According to PBE, a Ga substitutional on Si (site 2 of 2) in VSiC$_2$ (space group P3m1) (site fraction 1/8) has a substitutional energy of 1.5 eV.
According to PBEsol, B2PN (space group P-4m2) has a density of 3.212 g/cm³, an avg. NN distance r$_{NN}$ of 1.728 Å, an average distance from N to its 4 nearest neighbors of 1.674 Å and an average distance from P to its 4 nearest neighbors of 1.888 Å.
According to PBE, the (0001) surface plane of η-TiNi$_3$ (space group P6$_3$/mmc) (6.2 Å thin film) (remark: doubtful) has a density of states N(E) averaged over approximately E$_F$ ± 0.2 eV of 0.829 states/eV per atom.
At the r2SCAN level, Zn substituting for Co in Li2MnCoP2 (space group P-4m2) (1 in 8) shows a substitutional energy of 1.0 eV.
According to PBE, a neutral N vacancy (next to 6 Hf) in Hf$_2$ZrCN$_2$ (space group P3m1) (pure-element reservoirs, 24-atom supercell) (remark: doubtful: it includes the strain energy of another functional's geometry) has a formation energy of 3.5 eV.
According to PW91, the (110) surface plane of LaVN$_2$F$_2$ (space group Imma) (10.7 Å thin film) has an electron affinity (EA) of 3.9 eV.
At the PBEsol level, the (11$\bar{2}$0) surface plane of TiSiC$_2$ (space group R3m) (7.9 Å thin film) shows an ionization potential (IP) of 4.3 eV.
According to PBEsol, the (110) surface plane of In$_2$TeS (space group Pmn2$_1$) (7.8 Å thin film) has an avg. NN distance r$_{NN}$ of 2.702 Å, a film thickness measured between the outermost atomic centers of 7.555 Å and a shortest interatomic contact of 2.502 Å.
At the r2SCAN level, a 2D form of MnSb$_2$F$_{12}$ shows an ionization potential (IP) of 8.5 eV.
At the PBE level, YScN$_2$ (space group P3m1) (remark: doubtful: it includes the strain energy of another functional's geometry) shows a ΔH$_f$ of -1.7 eV/atom.
According to MS2, Ba$_2$TiSnO$_6$ (space group Fm$\bar{3}$m) has a theoretical electronic band gap of 3.2 eV.
According to PET-OMat-S (machine-learned potential), RuCo4 (space group C2/m) (remark: without LO-TO splitting) has an ω$_{max}$(Γ) of 239 1/cm.
At the LDA+SOC level, palladium monoselenide (space group P6$_3$/mmc) shows a density of states N(E) averaged over approximately E$_F$ ± 0.2 eV of 0.489 states/eV per atom and a mean carrier speed at the Fermi energy of 4.322 10⁵ m/s.
According to PBE+D3(BJ), a 2D form of indium(II) sulfide (space group C2/m) (2 monolayers) has an electron affinity (EA) of 3.9 eV.
At the PBE+D3(BJ) level, a 2D form of BiSbSeTe$_2$ (space group R3m) (1-layer) shows an avg. NN distance r$_{NN}$ of 3.009 Å, a vertical distance between the top and bottom atoms of 7.188 Å and a lattice parameter a of 4.213 Å.
According to r2SCAN+rVV10, W$_2$TiVS$_5$Te$_3$ (space group Cm) (remark: doubtful: it includes the strain energy of another functional's geometry) has a ΔH$_f$ of -0.8 eV/atom.